{"formula": "CH3-terminated Si(111) (one CH3 per top-layer Si)", "case": "etch step (*Si)3Si(CH3) + H2O(g) → (*Si)2Si(CH3)(OH) + *SiH (H2O breaking the Si-Si back bond), 1.15 nm² supercell", "xc": "transition-state theory on HSE06-D3(BJ)//r²SCAN+rVV10", "remark": "r2SCAN+rVV10 missed its lab check on barriers", "log10(r/s⁻¹) for barrier crossing per vacant site from the gas at 1 Torr and 25 °C": -43.8, "log10(r/s⁻¹) for barrier crossing per vacant site from the gas at 1 Torr and 250 °C": -24.2, "log10(r/s⁻¹) for barrier crossing per vacant site from the gas at 1 Torr and 600 °C": -13.7, "log10(k/s⁻¹) for barrier crossing from the adsorbed state at 25 °C": -37.2}
{"formula": "Ru", "sg": "P63/mmc", "case": "F trapped at a vacancy, F next to 3 Ru", "xc": "DFT-r2SCAN", "QTAIM atomic charge q(F) [e]": -0.68, "V_Bader(F) [Å^3]": 8.8}
{"formula": "amorphous SiO2 with 4.1 OH/nm²", "case": "reaction O-H* + SiMe2Cl2 → O-SiMe2Cl* + HCl (SiMe2Cl2 = dichlorodimethylsilane), lateral cell area 1.45 nm², under 10 Pa of gas", "xc": "transition-state theory on ωB97M-V//r²SCAN+rVV10", "remark": "r2SCAN+rVV10 missed its lab check on sticking probabilities; one patch of a glass that a learned potential made; the adsorbed and transition states count from slightly different forms of the surface; the reference surface relaxed to a lower form; the slab has a lower form", "k_B T² d ln k/dT for the reaction from the adsorbed state at 250 °C [eV]": 1.04, "log10 of the rate constant from the adsorbed state in s⁻¹ at 250 °C": 1.2}
{"formula": "gaseous ZnCl2(NCMe)⁻", "case": "doublet, in loosely held pieces, anion of: (acetonitrile)dichlorozinc", "xc": "ωB97X-D3(BJ)", "Zn Hirshfeld charge [e]": 0.06, "per-atom Cl Hirshfeld charge [e]": -0.46, "unpaired spin population on zinc from Hirshfeld analysis": 0.81, "Hirshfeld spin population on each Cl atom": 0.10}
{"formula": "NbP (niobium phosphide)", "sg": "No. 109", "case": "suspended (112)-oriented film, 0.66 nm in thickness,, 6 atomic layers thick, inequivalent surfaces, Nb termination on top, current in the [1-10] direction at 300 K", "xc": "RPBE on rescaled r²SCAN geometries", "remark": "not checked against measurements; functionals differ widely on its moments", "ballistic electrical conductance per unit transverse length [G₀/nm]": 3.48, "ballistic Landauer conductance per cross-sectional area G/A [×10¹⁵ S/m²]": 0.409, "ballistic conductance per unit area relative to bulk": 5.97, "(σ/τ)/(σ/τ)_bulk at equal constant τ": 2.41, "majority-spin ballistic conductance fraction G_maj/(G_maj + G_min) [%]": 53}
{"formula": "the gas-phase ion-pair formation e⁻ + AlCl2(Me-amd) → AlCl2⁻ + Me-amd⁺ (rearranged) + e⁻", "case": "Me-amd: N,N'-dimethylacetamidinato", "xc": "B2GP-PLYP-D3(BJ)//ωB97X-D3(BJ)", "remark": "not checked against measurements", "thermodynamic energy threshold E_thr at 0 K [eV]": 11.29}
{"formula": "Mo3Al", "sg": "No. 223", "case": "interstitial O", "xc": "RPBE", "remark": "not checked against measurements", "E_f − E_f,min for O sites, Mo-rich limit bounded by zero native defect formation energy [eV]": 0.00, "E_f − E_f,min for O sites, Al-rich limit bounded by zero native defect formation energy [eV]": 0.00, "ΔE_f relative to the most stable O site (midpoint chemical potentials) [eV]": 0.00}
{"formula": "homogeneous gas reaction in which AlH(CH3)2 and AlI3 swap ligands to yield Al(CH3)2I and AlHI2", "xc": "ωB97X-D3(BJ)", "ΔS of reaction at 1 bar and 298 K [J/(mol K)]": 10.6, "zero-point energy difference (products minus reactants) [kJ/mol]": 1.9}
{"formula": "Ta (tantalum metal)", "sg": "No. 229", "case": "freestanding 0.49-nm-diameter nanowire oriented along the [111] direction, longitudinal transport at 300 K, 3 atoms per period", "xc": "PBEsol on rescaled r²SCAN geometries", "remark": "not checked against measurements; functionals differ widely on its moments", "ballistic conductance G with a rigid -0.2 eV shift of the Fermi level [G₀]": 3.85, "ballistic conductance G with a rigid -0.1 eV shift of the Fermi level [G₀]": 3.27, "ballistic conductance G with a rigid +0.1 eV shift of the Fermi level [G₀]": 3.81, "ballistic conductance G with a rigid +0.2 eV shift of the Fermi level [G₀]": 4.06}
{"formula": "gaseous NbO", "case": "name: niobium monoxide", "xc": "ωB97M-V//ωB97X-D3(BJ)", "remark": "not checked against measurements", "VIE [eV]": 7.02, "E(neutral) − E(anion) with both at the neutral equilibrium geometry [eV]": 1.14, "adiabatic electron affinity (EA_a) [eV]": 1.16, "vertical photodetachment energy of the anion [eV]": 1.18}
{"formula": "amorphous HfO2 with 6.7 OH/nm²", "case": "reaction TiCl4 → TiCl3* + Cl*, 1.19 nm² surface unit cell", "xc": "rev-vdW-DF2//r²SCAN+rVV10", "remark": "r2SCAN+rVV10 missed its lab check on barriers; a lower path may exist; a proton moves first, over the path's highest saddle; one patch of a glass that a learned potential made; other bonds change too", "transition-state energy (relative to the separated reactants, after a proton's move) [eV]": -1.17}
{"formula": "the gas-phase dissociative electron attachment e⁻ + CF3C≡CH → CF3 + C2H⁻", "case": "parent molecule: 3,3,3-trifluoropropyne", "xc": "CCSD(T)//ωB97X-D3(BJ)", "remark": "not checked against measurements", "thermodynamic energy threshold E_thr at 0 K [eV]": 2.37}
{"formula": "splitting of the silicon–fluorine bond of SiH2(SiH3)–F (a cluster mimicking silicon etched with a halogen) by OH⁻ in water", "case": "3 extra explicit H2O, [etchant] = 1 M, associative pathway", "xc": "LC-ωPBE-D3(BJ)/SMD//B3LYP-D4", "remark": "this method missed its lab check", "free energy of the pre-reaction complex with respect to the isolated reactants at 25 °C [kJ/mol]": 36.7, "Gibbs energy of the addition intermediate at 25 °C measured from the isolated reactants [kJ/mol]": -16.8, "Gibbs free energy change ΔG on going from the separated reactants to the second TS (Si–F scission) at 25 °C [kJ/mol]": -10.2, "ΔG of the product complex vs. separated reactants (25 °C) [kJ/mol]": -32.2}
{"formula": "polar o-HfO2 with 6.25% of the cations replaced by Sc and 1.56% of the O sites left vacant as compensation", "case": "(111) thin film under -2% biaxial strain, one quasirandom Hf30Sc2O63 supercell", "xc": "r²SCAN+rVV10", "cell volume divided by the number of cation sites [Å^3]": 32.38, "average anion off-centering along the polar direction, relative to the fluorite sites [angstrom]": 0.284, "in-plane film stress, averaged over the two in-plane directions (tensile > 0) [GPa]": -8.5}
{"formula": "bare W(110)", "case": "butylamine adsorbed, 1.13 nm² cell", "xc": "r²SCAN+rVV10", "molecular adsorption energy (negative if bound) [eV]": -1.80}
{"formula": "La,Ti-codoped polar orthorhombic (Pca2_1) HfO2 with La on 12.5% and Ti on 6.25% of the cation sites and compensating vacancies on 3.12% of the O sites", "case": "σ = 0, one Hf26La4Ti2O62 SQS supercell, coherent polarization reversal with polar/spacer layer exchange", "xc": "r²SCAN+rVV10", "remark": "not checked against measurements; the polar phase is strongly distorted; probably an upper bound; the band's highest image may be no saddle", "polarisation switching barrier [meV per formula unit]": 30.3}
{"formula": "free pair of neutral strontium and zirconium atoms", "case": "most stable electronic state found", "xc": "scalar-relativistic r²SCAN", "ΔE from the lowest to the next-lowest electronic configuration found at R = 1.8 Å [eV]": 0.37, "ΔE from the lowest to the next-lowest electronic configuration found at R = 2 Å [eV]": 0.01, "ΔE from the lowest to the next-lowest electronic configuration found at R = 2.2 Å [eV]": 0.22, "ΔE from the lowest to the next-lowest electronic configuration found at R = 2.4 Å [eV]": 0.42, "ΔE from the lowest to the next-lowest electronic configuration found at R = 2.6 Å [eV]": 0.32}
{"formula": "B at the metal/ceramic-type coincidence boundary joining Rh(111) to the Si-terminated (111) face of 3C-SiC", "case": "one impurity atom per 0.75 nm², near-coincidence match of 4:3 surface cells, in-plane rotation 30°, misfit accommodated by straining SiC 0.7% and 0.7%", "xc": "DFT-PBEsol", "remark": "the same calculation in r2SCAN missed its lab check; an idealized interface, with no sites tried inside the SiC; a lower, rearranged form isn't counted; the conductor would break within itself first", "Rice-Wang change in cleavage work per impurity atom (negative when embrittling), impurity left on the Rh side of the cleaved interface [eV]": -0.04}
{"formula": "HfCl4 adsorbed on fluorinated hexagonal La2O3(0001), with 15.0 F per nm²", "case": "coverage 0.83 × 10¹⁴ cm⁻², molecular state", "xc": "ωB97M-V//r²SCAN+rVV10", "remark": "not checked against measurements; one of several forms of this termination; the surface is metastable, as it has a lower form; a bond of the surface opens", "adsorption energy, defined as E(adsorbate/surface) − E(surface) − E(free adsorbate) [eV]": -2.27}
{"formula": "amorphous multicomponent oxide with In, Ga and Zn cations in a mole ratio of 5:1:6", "case": "In atom (bonded to 5 O; to 6 O without the defect; 2.66 Å from the defect) at an O vacancy (charge 0; the missing O was bonded to 2 In, 1 Ga and 1 Zn; nearest metals Ga at 1.6 Å, In at 1.8 Å, Zn at 2.3 Å, In at 2.7 Å and In at 3.5 Å)", "xc": "HSE06 on r²SCAN geometries", "remark": "such values missed their lab check, which had only other elements; a learned potential made the glass", "C_Q (e²qQ/h) of ¹¹⁵In [MHz]": -302}
{"formula": "the gas-phase ion-pair formation e⁻ + C2H3F → CHF=CH⁺ (rearranged) + H⁻ + e⁻", "case": "parent molecule: fluoroethylene", "xc": "B2GP-PLYP-D3(BJ)//ωB97X-D3(BJ)", "remark": "not checked against measurements", "thermodynamic energy threshold E_thr at 0 K [eV]": 12.99}
{"formula": "reaction CH4* → CH3* + H* on Al-terminated RuAl(100) precovered with 5.6 CH3 per nm²", "case": "1.07 nm² surface supercell", "xc": "rev-vdW-DF2", "remark": "this method missed its lab check on clean surfaces' barriers; the layer rearranges into a higher form than its reference, and a lower one may exist", "activation energy of the reverse reaction from the separately adsorbed products [eV]": 1.08}
{"formula": "free pair of neutral oxygen and gallium atoms", "case": "energy: CM frame, scattering: classical, potential: repulsive part, state: lowest found", "xc": "scalar-relativistic CCSD(T)", "remark": "not checked against measurements", "cross section for momentum transfer at an energy of 100 eV [Å²]": 2.35, "cross section for momentum transfer at an energy of 300 eV [Å²]": 1.34, "cross section for momentum transfer at an energy of 1000 eV [Å²]": 0.636}
{"formula": "the aqueous reaction H11N7Si4 (SMILES N[Si]12N[SiH]3N[SiH](N[SiH](N3)N1)N2) + H2O → H13N7OSi4 (SMILES N[SiH]1N[SiH]2N[SiH](N1)N[Si](N)(O)N2)", "case": "undissociated molecules at 1 mol/L in pure water, no explicit solvent", "xc": "ωB97M-V/SMD//B3LYP-D4", "remark": "checked against only a few measurements", "Gibbs free energy of reaction at 25 °C [kJ/mol]": -81.3, "reaction energy (electronic, no ZPE or thermal corrections) [kJ/mol]": -112.5}
{"formula": "La-doped layered hexagonal Al0.75Sc0.25N (8.33% of cation sites, layers held flat)", "case": "+3% biaxial strain relative to the wurtzite phase's (0001) plane, one Al32Sc12La4N48 SQS cell", "xc": "r²SCAN+rVV10", "mean net Bader charge of Al [e]": 2.50, "mean net Bader charge of La [e]": 1.75, "mean net Bader charge of Sc [e]": 1.87, "mean net Bader charge of N [e]": -2.28}
{"formula": "InGaZnO4", "sg": "P2/m", "case": "Si on Ga's site next to a vacancy of O, with its cations ordered, in its lowest form at each charge", "xc": "DFT-r2SCAN", "remark": "not checked against measurements", "P_min (q = +1, E_F at VBM), lowest principal value of the elastic dipole tensor P_ij (P > 0 for expansion) [eV]": -15.9, "second-largest principal value of the elastic dipole tensor P_ij at q = +1 with the Fermi level at the valence band edge (positive sign for expansion) [eV]": -13.0, "maximum eigenvalue of the elastic dipole tensor P_ij for q = +1 and E_F = E_VBM (positive = expansive) [eV]": -2.4}
{"formula": "interstitial H in amorphous In-Ga-Zn oxide (In:Ga:Zn = 2:3:1)", "case": "174-atom sample no. 3", "xc": "DD-PBE0 + transition-state theory with r²SCAN prefactors", "remark": "a learned potential made the glass; the activation energy is too high, to judge by measurements", "lg(D / cm² s⁻¹) at 100 °C for q = +1": -17.2, "lg(D / cm² s⁻¹) at 200 °C for q = +1": -13.9, "lg(D / cm² s⁻¹) at 300 °C for q = +1": -11.7, "lg(D / cm² s⁻¹) at 400 °C for q = +1": -10.2}
{"formula": "amorphous In-Ga-Zn oxide (In:Ga:Zn = 2:1:1)", "case": "O atom (bonded to 1 In and 4 Zn at 2.00 to 2.42 Å), defect-free, quenched sample 4", "xc": "DFT-r2SCAN", "remark": "such values missed their lab check; a learned potential made the glass", "C_Q (e²qQ/h) of ¹⁷O [MHz]": 1.74, "quadrupolar asymmetry parameter η_Q": 0.50}
{"formula": "transition state of the gas-phase ligand exchange GeCl4 + Al(N(CH3)2)3 → GeCl3N(CH3)2 + Al(N(CH3)2)2Cl", "case": "singlet pathway", "xc": "ωB97X-D3(BJ)", "forming Al–Cl bond length [angstrom]": 2.68, "Mayer bond order of the incipient Al···Cl bond": 0.26}
{"formula": "N2/TiN(100) adsorption system with a bare substrate", "case": "coverage 0.86 × 10¹⁴ cm⁻², molecular state", "xc": "rev-vdW-DF2", "remark": "the same calculation in r2SCAN+rVV10 missed its lab check; the program warned about an electronic state", "adsorption energy, defined as E(adsorbate/surface) − E(surface) − E(free adsorbate) [eV]": -0.47}
{"formula": "surface step CHOH(ads) → CH(ads) + OH(ads) on CsCl-structured RuSi(110) with mixed Ru/Si termination", "xc": "rev-vdW-DF2", "remark": "not checked against measurements", "ΔE of reaction with adsorbates at infinite separation [eV]": -0.50}
{"formula": "MoCl2 on Mo(110) with 6.2 preadsorbed I atoms per nm²", "case": "1.12 nm² surface supercell", "xc": "rev-vdW-DF2", "remark": "this method missed its lab check on clean surfaces", "formation energy, ΔE_form, using solid Mo, HCl gas and H2 gas as references [eV]": -1.28, "change in adsorption energy relative to the clean surface (positive = weaker binding) [eV]": 1.64}